* monoclinic Zn$_{3}$Mg$_{3}$S$_{4}$Se$_{2}$ in Cm, neutral sulfur vacancy (site 2 of 4), relative to the pure elements, supercell of 36 atoms: DFT-PBEsol E$_{f}$ 3.9 eV
* tetragonal Al$_{7}$AgCa$_{2}$ in P4mm, neutral aluminum vacancy (site 4 of 5), relative to the pure elements, supercell of 40 atoms: DFT-PBEsol E$_{f}$ 1.5 eV
* HfSn2SiO8 in I-4m2, neutral Sn vacancy (8-fold site), 48-atom cell, from the pure elements: vdW-DF-cx (remark: doubtful: it includes the strain energy of another functional's geometry) E$_{f}$ 12.5 eV
* monoclinic AgMgKS$_{2}$ in P2/c, neutral oxygen interstitial, relative to the pure elements, supercell of 40 atoms: DFT (LDA) (remark: doubtful: it includes the strain energy of another functional's geometry) E$_{f}$ -1.7 eV
* hexagonal Rh$_{6}$SrSbAs$_{3}$ in P$\bar{6}$m2, neutral native strontium interstitial, relative to the pure elements, supercell of 33 atoms: DFT-r2SCAN (remark: doubtful) E$_{f}$ 6.1 eV
* monoclinic Ni$_{5}$Pt$_{5}$Fe$_{2}$ in C2/m, neutral platinum vacancy (next to 8 Ni and 4 Pt), relative to the pure elements, supercell of 36 atoms: SOGGA (remark: doubtful: it includes the strain energy of another functional's geometry) E$_{f}$ 2.3 eV
* HfAuAl in F-43m, neutral Au vacancy, 48-atom cell, from the pure elements: DFT-HSE06 (remark: doubtful: it includes the strain energy of another functional's geometry) E$_{f}$ 3.8 eV
* Ga6AlN3P4 in R3m, neutral P vacancy (site 1 of 4), 42-atom cell, from the pure elements: DFT-r2SCAN E$_{f}$ 2.5 eV
* tetragonal Au$_{2}$RuZr in P4/mmm, neutral gold-on-ruthenium antisite, relative to the pure elements, supercell of 32 atoms: DFT-PBEsol E$_{f}$ 1.2 eV
* Sb$_{3}$AsS$_{6}$, neutral arsenic vacancy in a sheet, relative to the pure elements, supercell of 40 atoms: MS-B86bl (remark: doubtful: it includes the strain energy of another functional's geometry) E$_{f}$ 1.4 eV
* triclinic WTa$_{2}$Zr$_{3}$C$_{6}$ in P1, neutral zirconium vacancy (site 2 of 3), relative to the pure elements, supercell of 36 atoms: WC (remark: doubtful: it includes the strain energy of another functional's geometry) E$_{f}$ 6.2 eV
* trigonal ZnCd$_{2}$SSe$_{2}$ in P3m1, neutral selenium vacancy (site 2 of 4), relative to the pure elements, supercell of 36 atoms: DFT-HSE06 (remark: doubtful: it includes the strain energy of another functional's geometry) E$_{f}$ 2.7 eV
* Sr4PtPd5P6 in Immm, neutral Sr interstitial, 32-atom cell, from the pure elements: optB88-vdW (remark: doubtful: it includes the strain energy of another functional's geometry) E$_{f}$ 3.4 eV
* orthorhombic Zn$_{4}$YCa in Immm, neutral calcium vacancy, relative to the pure elements, supercell of 24 atoms: GAM (remark: doubtful: it includes the strain energy of another functional's geometry) E$_{f}$ 2.1 eV
* tetragonal Al$_{2}$Ir$_{3}$Mn in P4/mmm, neutral manganese vacancy, relative to the pure elements, supercell of 24 atoms: SevenNet-l3i5 (machine-learned potential) E$_{f}$ 1.2 eV
* monoclinic Al$_{3}$InN$_{4}$ in Pm, neutral nitrogen vacancy (site 6 of 8), relative to the pure elements, supercell of 32 atoms: DFT-r2SCAN E$_{f}$ 5.1 eV
* orthorhombic SnHfO$_{4}$ in Cmmm, neutral hydrogen interstitial, relative to the pure elements, supercell of 48 atoms: DFT (LDA) (remark: doubtful: it includes the strain energy of another functional's geometry) E$_{f}$ 0.8 eV
* FrNa2P in Pmmn, neutral Na interstitial, 32-atom cell, from the pure elements: DFT-HSE06 (remark: doubtful: it includes the strain energy of another functional's geometry) E$_{f}$ 1.3 eV
* tetragonal Ga$_{4}$InP$_{2}$As$_{3}$ in I$\bar{4}$m2, neutral lithium interstitial, relative to the pure elements, supercell of 50 atoms: r2SCAN+D4+SOC (remark: doubtful: it includes the strain energy of another functional's geometry) E$_{f}$ 0.2 eV
* monoclinic MnTe$_{2}$S$_{6}$ in C2/m, neutral native tellurium interstitial, relative to the pure elements, supercell of 27 atoms: r2SCAN+rVV10 E$_{f}$ 1.5 eV
* triclinic Al$_{2}$Ga$_{3}$PAs$_{4}$ in P1, neutral aluminum vacancy (next to 4 As), relative to the pure elements, supercell of 30 atoms: r2SCAN+rVV10 (remark: doubtful: it includes the strain energy of another functional's geometry) E$_{f}$ 4.4 eV
* tetragonal HgPd$_{5}$As in P4/mmm, neutral native mercury interstitial, relative to the pure elements, supercell of 28 atoms: DFT-HSE06 (remark: doubtful: it includes the strain energy of another functional's geometry) E$_{f}$ 1.5 eV
* BaThP2O8 in C2/c, neutral O vacancy (site 2 of 4), 48-atom cell, from the pure elements: DFT-r2SCAN E$_{f}$ 5.0 eV
* monoclinic Ta$_{2}$AlLaO$_{8}$ in Cm, neutral aluminum vacancy, relative to the pure elements, supercell of 48 atoms: MACE-MPA-0+D3(BJ) (machine-learned potential) E$_{f}$ 7.8 eV
* cubic Pt$_{7}$Sc in Fm$\bar{3}$m, neutral platinum vacancy (next to 12 Pt), 32-atom simulation cell, Sc-rich chemical potentials: DFT-PBEsol E$_{f}$ 1.3 eV
* trigonal NbTi$_{5}$CN$_{5}$ in P3m1, neutral nitrogen vacancy (site 5 of 5), relative to the pure elements, supercell of 48 atoms: PET-MAD-S 1.6 (machine-learned potential) E$_{f}$ 2.6 eV
* La6ZrO12 in R-3, neutral Zr-on-La antisite, 38-atom cell, from the pure elements: DFT-HSE06 (remark: doubtful: it includes the strain energy of another functional's geometry) E$_{f}$ -3.0 eV
* monoclinic V$_{3}$WTa$_{2}$C$_{6}$ in C2/m, neutral tantalum-on-vanadium antisite (site 2 of 2), relative to the pure elements, supercell of 24 atoms: DFT-HSE06 (remark: doubtful: it includes the strain energy of another functional's geometry) E$_{f}$ -0.5 eV
* orthorhombic GaBiO$_{3}$ in Pmc2$_{1}$, neutral oxygen vacancy (site 3 of 3), relative to the pure elements, supercell of 30 atoms: SCAN (remark: doubtful: it includes the strain energy of another functional's geometry) E$_{f}$ 4.2 eV
* rhombohedral Ga$_{7}$PAs$_{6}$ in R3m, neutral gallium vacancy (site 7 of 7), relative to the pure elements, supercell of 42 atoms: DFT-HSE06 (remark: doubtful: it includes the strain energy of another functional's geometry) E$_{f}$ 4.2 eV
* hexagonal Ga$_{2}$PdHf$_{6}$ in P$\bar{6}$2m, neutral gallium vacancy, relative to the pure elements, supercell of 27 atoms: DFT-HSE06 (remark: doubtful: it includes the strain energy of another functional's geometry) E$_{f}$ 3.5 eV
* triclinic Hg$_{3}$Cd$_{3}$Se$_{2}$Te$_{4}$ in P1, neutral cadmium vacancy (site 2 of 3), relative to the pure elements, supercell of 24 atoms: MACE-MPA-0 (machine-learned potential) E$_{f}$ 1.5 eV